Simulation summary

β-Si3N4(0001) with NH2 and NH coverages of 6.0 and 6.0 nm⁻², etch step (*N)SnF3 + HF(g) + H2O(g) → *NH + H2O(g) + SnF4(g) (HF breaking the last Sn-N back bond, with H2O as the proton's relay; once the site has reacted with 2 HF; Sn in place of the reacting Si atom; the site also has a dative bond to *NH; the site also has a dative bond to *NH2), 1.50 nm² slab model
functional: HSE06-D3(BJ)//r²SCAN+rVV10
remark: r2SCAN+rVV10 missed its lab check on barriers; a higher saddle may lie on the way; the saddle covers only part of the step
activation barrier relative to the adsorbed reactants: 1.45 eV
TS energy relative to isolated reactants: 0.23 eV
activation energy of the reverse reaction starting from the adsorbed products: 1.75 eV
overall activation barrier including desorption (largest uphill energy difference from any state to a later one): 2.99 eV

amorphous SiO2 with an OH coverage of 4.1 nm⁻², etch step (*O)2SiF2 + HF(g) + HF(g) → (*O)SiF3 + *OH + HF(g) (HF breaking the Si-O back bond, with a second HF as the proton's relay; once the site has reacted with 1 HF), four-coordinate silicon site, initial bond distances 1.57 and 1.57 Å to fluorine, 1.61 and 1.61 Å to oxygen, 1.45 nm² cell
functional: HSE06-D3(BJ)//r²SCAN+rVV10
remark: r2SCAN+rVV10 missed its lab check on barriers; one patch of a glass that a learned potential made; one site of one small amorphous model; the surface is metastable, as it has a lower form
activation barrier relative to the adsorbed state: 1.44 eV
transition state energy with respect to the separated reactants: 0.27 eV
activation energy of the reverse reaction, measured from the adsorbed products: 1.09 eV

amorphous Si2N2O with 1.7 NH2, 3.4 OH and 3.4 NH per nm², reaction BuSH → SBu* + H* (by S-H scission, opening one of the surface's Si-N bonds; BuSH = butanethiol), 1.18 nm² cell
functional: r²SCAN+rVV10
remark: this method missed its lab check on barriers; its edge-sharing tetrahedra may be unusually reactive; one patch of a glass that a learned potential made; the slab has a lower form
activation energy from the adsorbed state: 1.43 eV
ETS relative to the separated reactants: 0.70 eV

otherwise hydrogen-covered silicon (110) surface, reaction CH3* + H* → CH4(g) (recombinative desorption) at two bonded surface atoms (Ge-CH3 and Ge-H), lateral cell area of 1.25 nm²
functional: HSE06-D3(BJ)//r²SCAN+rVV10 with a CCSD(T) cluster correction
remark: r2SCAN+rVV10 missed its lab check on barriers
activation energy from the start of the reaction path: 2.88 eV
reverse reaction barrier relative to the adsorbed product state: 1.85 eV

amorphous InGaZnO4 with 6.9 OH per nm², etch step *Zn + *OH + HI(g) → *Zn-I + H2O(g) (HI turning OH into H2O, with its I going to Zn), 1.16 nm² cell
functional: r²SCAN+rVV10
remark: not checked against measurements; no saddle was found; one patch of a glass that a learned potential made; the barrier from the intact adsorbed state is unknown; the surface is metastable, as it has a lower form
activation energy from the initial state: 0.00 eV
maximum energy climb along the path through desorption, from any state to a later one: 0.29 eV

Si(100)-(2×1):H with one H per dimer atom, reaction HfCp(OMe)3 → Hf(C5H5)(OMe)2* + OMe* (opening one of the surface's Si-Si bonds; HfCp(OMe)3 = (cyclopentadienyl)trimethoxohafnium), slab cell with a surface area of 1.18 nm²
functional: rev-vdW-DF2//r²SCAN+rVV10
remark: r2SCAN+rVV10 missed its lab check on barriers; a lower path may exist
activation energy from the adsorbed state: 2.08 eV
ETS relative to the separated reactants: 1.56 eV

Re(0001) with a terrace Cl coverage of 1.0 nm⁻², etch step *ReCl2 + *Cl → ReCl3(g) (the Re is an adatom, and takes Cl from the terrace), A = 1.05 nm² per surface cell
functional: RPBE//r²SCAN+rVV10
remark: not checked against measurements; a higher saddle may lie on the way
ΔE‡: 0.85 eV
activation energy of the reverse reaction, measured from the adsorbed products: -0.08 eV

clean m-HfO2(001), etch step CCl4(g) → CCl3 (near the surface, with no covalent bond to it) + Cl (on 2 Hf), where the CCl3 is held as a cation (CCl4 breaking its C-Cl bond), A = 1.06 nm² per surface cell
functional: RPBE//r²SCAN+rVV10
remark: not checked against measurements; the surface is metastable, as it has a lower form
activation barrier relative to the adsorbed state: 0.70 eV
transition state energy with respect to the separated reactants: 1.08 eV
effective activation energy Ea,eff (largest uphill climb from any state to a later one): 1.11 eV

otherwise unpassivated Al0.25Ga0.75N(10-10) surface, reaction CH3* + H* → CH4(g) (recombinative desorption) at two bonded surface atoms (Ga-CH3 and N-H), lateral cell area of 1.29 nm²
functional: rev-vdW-DF2//r²SCAN+rVV10
remark: r2SCAN+rVV10 missed its lab check on barriers; one random arrangement of the alloy
forward reaction barrier, Ea,fwd: 2.34 eV
reverse reaction barrier relative to the adsorbed product state: 1.01 eV

clean Cu(111), reaction Hf(MeCp)2Me(OMe) → Hf(MeCp)2(OMe)* + Me* (Hf(MeCp)2Me(OMe) = methoxo(methyl)bis(methylcyclopentadienyl)hafnium), slab cell with a surface area of 1.48 nm²
functional: r²SCAN+rVV10
remark: this method missed its lab check on barriers; from a constrained structure, not a true saddle
activation energy from the adsorbed state: 0.55 eV
ETS relative to the separated reactants: -0.63 eV

clean InN(10-10), reaction Ga(CH3)3(g) → Ga(CH3)2* + CH3* (dissociative adsorption; Ga(CH3)2 goes to the N atom and CH3 to the In atom) at two bonded surface atoms (bare In and bare N), 1.61 nm² cell
functional: rev-vdW-DF2//r²SCAN+rVV10
remark: r2SCAN+rVV10 missed its lab check on barriers
activation barrier relative to the adsorbed state: 0.07 eV
ETS relative to separated reactants: -1.45 eV
backward reaction barrier: 0.81 eV

clean Mo(110), reaction SiH2Cl2 → SiH2Cl* + Cl* (dissociative adsorption), lateral cell area of 1.12 nm²
functional: RPBE//r²SCAN+rVV10
remark: r2SCAN+rVV10 missed its lab check on barriers; a lower path may exist
activation barrier relative to the adsorbed state: 0.02 eV
ETS relative to separated reactants: -1.62 eV
backward reaction barrier: 0.88 eV

bare (100) face of TiN, reaction Mo(C6H6)2 → C12H11Mo* + H* (by C-H scission, on the surface's metal atoms) at a full inhibitor layer of acetylacetone (enol) (bound by Hacac → C5H7O2* + ½ H2; 3.4 per nm²), slab cell with a surface area of 1.78 nm²
functional: r²SCAN+rVV10
remark: not checked against measurements; from a constrained structure, not a true saddle; its electronic state is in doubt
activation energy from the adsorbed state: 5.34 eV

(100) HfF4 surface, ligand transfer F* + HCl → Cl* + HF, which hands Cl to a top Hf atom (originally bonded to 6 F), A = 1.52 nm² per surface cell
functional: ωB97M-V//r²SCAN+rVV10
remark: r2SCAN+rVV10 missed its lab check on barriers
activation barrier relative to the adsorbed state: 0.67 eV
transition state energy with respect to the separated reactants: 0.01 eV
activation energy of the reverse reaction, measured from the adsorbed products: 0.28 eV
maximum energy climb along the path through desorption, from any state to a later one: 0.88 eV

wurtzite CoO(0001) with 5.7 bridging OH per nm² (a model of cobalt's native oxide), reaction O-H* + MoOF4 → O-MoF4(OH)*, 1.40 nm² cell
functional: r²SCAN+rVV10
remark: this method missed its lab check on barriers; a higher saddle may lie on the way; includes a rearrangement of the surface; other bonds change too
activation energy from the adsorbed state: 0.87 eV

otherwise H-covered 4H-SiC(000-1) with bilayer steps, reaction Br* + H* → HBr(g) (recombinative desorption) at an atom of a step's edge and a top atom bonded to it (Si-Br and C-H), 2.62 nm² cell
functional: RPBE//r²SCAN+rVV10
remark: r2SCAN+rVV10 missed its lab check on barriers; the saddle may be that of another motion
forward reaction barrier, Ea,fwd: 3.29 eV
reverse reaction barrier relative to the adsorbed product state: -0.01 eV
overall barrier height, largest energy difference between any state and a later, higher one, counting desorption: 3.30 eV

clean (110)-oriented AlAs surface, reaction Zn(CH3)2(g) → ZnCH3* + CH3* (dissociative adsorption; ZnCH3 goes to the As atom and CH3 to the Al atom) at two bonded surface atoms (bare Al and bare As), lateral cell area of 1.36 nm²
functional: r²SCAN+rVV10
remark: this method missed its lab check on barriers; no saddle was found; the barrier from the intact adsorbed state is unknown
activation energy from the start of the reaction path: 0.00 eV

hydrogenated amorphous silicon, with 10% H (modelled as H12Si108), reaction Si-Si + HF → Si-F + H-Si of one molecule with one Si-Si bond, at one 2.45 Å bond picked for a low transition state, with the attacked Si bonded to 4 Si, and the leaving Si to 4 Si at angles of 102°, 114° and 118° to the bond
functional: r²SCAN+rVV10
remark: barely checked against measurements; a learned potential made the glass; other bonds change too; probably about 0.2 eV too low, to judge by coupled cluster on molecules; the highest of 4 saddles; a higher saddle may lie on the way
activation energy relative to the molecule's lowest-energy state next to the bond: 0.82 eV

x = 1.75 composition of a-SiOₓ modeled by Si40O70, reaction Si-O + NH3 → Si-NH2 + H-O of one molecule with one Si-O bond, attack on Si bonded to 4 O, cleaving one typical 1.61 Å bond to O that bridges 2 Si at 142°
functional: r²SCAN+rVV10
remark: barely checked against measurements; the glass is a bond-switching model; other bonds change too; probably about 0.2 eV too low, to judge by coupled cluster on molecules; includes the molecule's move from another atom, where it may react more easily
activation energy relative to the molecule's lowest-energy state next to the bond: 2.16 eV

clean Pt(111), reaction Mo(PhEt)2 → Mo(PhEt)* + PhEt* (Mo(PhEt)2 = bis(ethylbenzene)molybdenum), slab cell with a surface area of 1.07 nm²
functional: r²SCAN+rVV10
remark: this method missed its lab check on barriers; crowded by its periodic images; from a constrained structure, not a true saddle; its electronic state is in doubt; the adsorbed molecule has a nearly broken bond
activation energy from the adsorbed state: 0.78 eV

amorphous Al2O3 with 7.2 OH per nm², reaction CoCp(CO)2 → Co(CO)2* + C5H5* (CoCp(CO)2 = dicarbonyl(cyclopentadienyl)cobalt), 1.11 nm² cell
functional: HSE06-D3(BJ)//r²SCAN+rVV10
remark: r2SCAN+rVV10 missed its lab check on barriers; a higher saddle may lie on the way; includes a surface proton's move; one patch of a glass that a learned potential made; other bonds change too; the saddle covers only part of the step; the slab has a lower form
activation energy from the adsorbed state: 2.11 eV

α-AlF3(01-12) at its sixfold site, ligand transfer F* + BCl3 → Cl* + BFCl2, which hands Cl to a top Al atom (originally bonded to 6 F; already with 2 Cl in place of as many F), 1.92 nm² cell
functional: HSE06-D3(BJ)//r²SCAN+rVV10
remark: r2SCAN+rVV10 missed its lab check on barriers; a higher saddle may lie on the way; the barrier may be largely the molecule's release from another site
activation barrier relative to the adsorbed state: 2.71 eV
transition state energy with respect to the separated reactants: 1.68 eV
activation energy of the reverse reaction, measured from the adsorbed products: 0.14 eV

hydroxylated β-Ga2O3(010) with 5.8 terminal and 5.8 bridging OH/nm², reaction O-H* + O-GaMe2* → (O)2GaMe* + CH4 (later ligand exchange; following O-H* + GaMe3 → O-GaMe2* + CH4; the grafted Ga is bonded to one O and one OH of the surface), lateral cell area of 1.37 nm²
functional: rev-vdW-DF2//r²SCAN+rVV10
remark: r2SCAN+rVV10 missed its lab check on barriers
forward reaction barrier, Ea,fwd: 0.77 eV
reverse reaction barrier relative to the adsorbed product state: 1.27 eV

bare NiSi(010), in the setting Pnma, whose b is the shortest axis, reaction aniline → C6H6N* + H* (by C-H scission), 1.13 nm² cell
functional: r²SCAN+rVV10
remark: this method missed its lab check on barriers; the slab has a lower form
activation energy from the adsorbed state: 1.44 eV
ETS relative to the separated reactants: -0.85 eV